Computed values

Calculations on Al1 Pd8 (I4/mmm) (6 GPa) with DFT (r2SCAN) yield a change in volume of -2.953 %.

Calculations on As2 In3 N1 (P3m1) (4 GPa) with DFT (r2SCAN) yield a change in volume of -5.072 %.

With DFT (r2SCAN), we obtain for Mn14CrCo (P4/mmm) (at 4 GPa) a change in volume of -1.274 %.

With DFT (r2SCAN), we obtain for O12 W1 Y6 (R-3) (4 GPa) a change in volume of -2.390 %.

Calculations on TaV2Nb2Si10 (I4/mmm) (at 5 GPa) with DFT (r2SCAN) yield a change in volume of -2.575 %.

With DFT (PBEsol), we obtain for Cr2 Pd1 Te6 (P-31m) (2 GPa) a change in volume of -3.632 %.

With hybrid DFT (HSE06), we obtain for Ca2 Hf1 O6 Ti1 (I4/m) (6 GPa) a change in volume of -3.097 %.

Calculations on F2 O1 (Pnma) (6 GPa) with r2SCAN+D3(BJ) (remark: doubtful: the pseudopotential, basis or grid may have caused an error) yield a change in volume of -20.91 %.

Calculations on Cd1 H12 O9 Te1 (R3) (4.5 GPa) with hybrid DFT (HSE06) yield a change in volume of -11.29 %.

Calculations on SrRuO3 (I4/mcm) (at 3 GPa) with DFT (r2SCAN) yield a change in volume of -1.543 %.

Calculations on B3 Ga2 N3 P2 (I-4m2) (3 GPa) with DFT (PBEsol) yield a change in volume of -1.600 %.

With DFT (r2SCAN), we obtain for Co4 Nb1 Ti5 (P4/mmm) (3 GPa) a change in volume of -1.823 %.